Hf2TiN3 [P-3m1] by OFR2 -> net magnetization 0.0 Bohr magnetons per atom
Ti7PtAl24 [P4/mmm] by r²SCAN -> ρ 3.93 g/cm3, decomposition energy ΔEd (compound minus competing phases) 50 meV/atom, E_coh 4.32 eV/atom, total DOS at the Fermi energy 0.43 per eV per atom